crystal  symmetry  theory  field gradient Vzz (Ag) [×10²¹ V/m²]  field gradient's asymmetry (Ag)
AgZn7Al12  R-3  DFT (r2SCAN)  4.95  0.00